Simulation summary

When gaseous ReO3(OMe) (name: methoxotrioxorhenium) is calculated with ωB97M-V//ωB97X-D3(BJ), the O 2p share of the orbital emptied by vertical ionization is 98 % and the root-mean-square radius of the orbital emptied by vertical ionization is 1.6 Å.
When gaseous Ga(OAc)3 (name: tris(acetato)gallium) is calculated with ωB97M-V//ωB97X-D3(BJ), the O 2p share of the orbital emptied by vertical ionization is 94 % and the root-mean-square radius of the orbital emptied by vertical ionization is 2.3 Å.
We ran ωB97M-V//ωB97X-D3(BJ) on gaseous AlCl2(OMe) (name: dichloro(methoxo)aluminium) and found that its O 2p share of the orbital emptied by vertical ionization is 67 %, its H 1s share of the orbital emptied by vertical ionization is 14 %, its C 2p share of the orbital emptied by vertical ionization is 8 %, its Cl 3p share of the orbital emptied by vertical ionization is 7 % and its root-mean-square radius of the orbital emptied by vertical ionization is 1.6 Å.
When gaseous HfOF2 (name: difluorooxohafnium) is calculated with ωB97M-V//ωB97X-D3(BJ), the O 2p share of the orbital emptied by vertical ionization is 81 %, the Hf 5d share of the orbital emptied by vertical ionization is 11 %, the F 2p share of the orbital emptied by vertical ionization is 6 % and the root-mean-square radius of the orbital emptied by vertical ionization is 1.2 Å.
We ran ωB97M-V//ωB97X-D3(BJ) on gaseous Sb(OH)3 (name: trihydroxoantimony) and found that its O 2p share of the orbital emptied by vertical ionization is 48 %, its Sb 5p share of the orbital emptied by vertical ionization is 25 %, its Sb 5s share of the orbital emptied by vertical ionization is 22 % and its root-mean-square radius of the orbital emptied by vertical ionization is 1.8 Å.
We ran ωB97M-V//ωB97X-D3(BJ) on gaseous TaO2Cl (name: chlorodioxotantalum) and found that its O 2p share of the orbital emptied by vertical ionization is 97 % and its root-mean-square radius of the orbital emptied by vertical ionization is 1.6 Å.
We ran ωB97M-V//ωB97X-D3(BJ) on gaseous InOI (name: iodooxoindium) and found that its O 2p share of the orbital emptied by vertical ionization is 88 %, its In 5p share of the orbital emptied by vertical ionization is 7 % and its root-mean-square radius of the orbital emptied by vertical ionization is 1.2 Å.
We ran ωB97M-V//ωB97X-D3(BJ) on gaseous HCHO (name: formaldehyde) and found that its O 2p share of the orbital emptied by vertical ionization is 74 %, its H 1s share of the orbital emptied by vertical ionization is 22 % and its root-mean-square radius of the orbital emptied by vertical ionization is 1.2 Å.
We ran ωB97M-V//ωB97X-D3(BJ) on gaseous SiCl3(OiPr) (name: trichloro(isopropoxy)silane) and found that its O 2p share of the orbital emptied by vertical ionization is 51 %, its C 2p share of the orbital emptied by vertical ionization is 24 %, its Cl 3p share of the orbital emptied by vertical ionization is 18 % and its root-mean-square radius of the orbital emptied by vertical ionization is 1.9 Å.
We ran ωB97M-V//ωB97X-D3(BJ) on gaseous AsO2 (name: arsenic dioxide) (remark: spin-contaminated) and found that its O 2p share of the orbital emptied by vertical ionization is 74 %, its As 4s share of the orbital emptied by vertical ionization is 15 %, its As 4p share of the orbital emptied by vertical ionization is 8 % and its root-mean-square radius of the orbital emptied by vertical ionization is 1.5 Å.
When gaseous HCOOMe (name: methyl formate) is calculated with ωB97M-V//ωB97X-D3(BJ), the O 2p share of the orbital emptied by vertical ionization is 87 %, the H 1s share of the orbital emptied by vertical ionization is 9 % and the root-mean-square radius of the orbital emptied by vertical ionization is 1.2 Å.
When gaseous GaCl2(dmae) (name: dichloro(2-dimethylaminoethoxo)gallium) is calculated with ωB97M-V//ωB97X-D3(BJ), the O 2p share of the orbital emptied by vertical ionization is 72 %, the H 1s share of the orbital emptied by vertical ionization is 13 %, the Cl 3p share of the orbital emptied by vertical ionization is 7 %, the C 2p share of the orbital emptied by vertical ionization is 5 % and the root-mean-square radius of the orbital emptied by vertical ionization is 1.6 Å.